First-principles data

the transition state of the gas-phase oxidative addition Pt(CH3)2 + NH3 → PtH(CH3)2(NH2), singlet path | ωB97X-D3(BJ) | magnitude of the imaginary frequency: 936 cm-1 | total Hirshfeld charge on the first reactant's atoms: 0.05 e
a single Pt adatom on Si(111), with one H on each top Si atom, including any reaction with the surface | PBEsol (remark: the same calculation in r2SCAN+rVV10 missed its lab check; it reacts with the surface, and a lower structure may well be missing; the program warned about an electronic state) | binding energy against the free atom (positive if bound): 5.26 eV
polar o-phase (Pca21) HfO2 (011) film with 6 layers of metal ions and vacuum on both sides, P ∥ c, 3 H2O(ads) per face and 1 H⁺ transferred (+ face → − face) per 37 Å² cell | r2SCAN+rVV10 (remark: not checked against measurements) | change from the bulk in the spacing between cation layers 1 and 2 (counted from the polarization's positive face): -6.2 % | change from the bulk in the spacing between cation layers 2 and 3 (counted from the polarization's positive face): 3.1 % | change from the bulk in the spacing between cation layers 3 and 4 (counted from the polarization's positive face): -1.1 % | change from the bulk in the spacing between cation layers 4 and 5 (counted from the polarization's positive face): 1.6 % | change from the bulk in the spacing between cation layers 5 and 6 (counted from the polarization's positive face): -4.5 %
reaction C2H4* → 2 CH2* on Mo/N-terminated β-Mo2N(001) | harmonic transition-state theory on r2SCAN+rVV10//rev-vdW-DF2 (remark: the same calculation in rev-vdW-DF2 missed its lab check on barriers) | log10 of the forward rate constant in s⁻¹ (200 °C): -3.7 | log10 of the forward rate constant in s⁻¹ (300 °C): -0.6 | log10 of the forward rate constant in s⁻¹ (400 °C): 1.5 | log10 of the backward rate constant in s⁻¹ (300 °C, per site at unit coverages): -1.7 | log10 of the reaction probability per collision from the gas (300 °C): -2.2